DFT results

r²SCAN+rVV10 run on Ba3B2Se6 (space group R-3c) finished: heat of formation = -1.42 eV per atom
r²SCAN, averaged at 300 K run on AuScO2 (space group P63/mmc) finished: mean hole effective mass mh* = 0.71 m_0
DFT (r2SCAN) run on Ba2Cd3P (space group R32) finished: net magnetization = 0.00 Bohr magnetons per atom
DFT (r2SCAN) run on RhIrI4Cl2 (space group C2) finished: ε_inf = 6.38
r²SCAN+rVV10 with independent particles and HSE06's gap, at long wavelengths run on SbTeI (antimony telluride iodide) (space group C2/m) finished: Δn(ω→0) in the IPA = 0.597, index of refraction n(λ → ∞) at the independent-particle level = 3.43
r²SCAN+rVV10 run on NaSb2O2Cl3 (space group C2/m) finished: heat of formation = -1.49 eV per atom
r²SCAN, for the best-conducting or the mean polarisation run on Li2In3Al (space group Pmma) finished: energy of the lowest-lying plasmon mode for the most conducting or the mean polarization = 11.71 eV
DFT (PBEsol) run on Cs3SbSe3 (space group P213) finished: heat of formation = -0.96 eV per atom
DFT (r2SCAN) run on CaCN2 (calcium carbodiimide) (space group R-3m) finished: ε_inf = 3.22
DD-r²SCANH with spin-orbit coupling run on Tl2CaO2 (space group R-3m) finished: calculated electronic band gap = 2.90 eV
HSE06+D3 run on pseudocubic cadmium indium selenide finished: heat of formation = -0.67 eV per atom
DFT (PBE) run on ScMgIn4 (space group P4/mmm) finished: calculated electronic band gap = 0.00 eV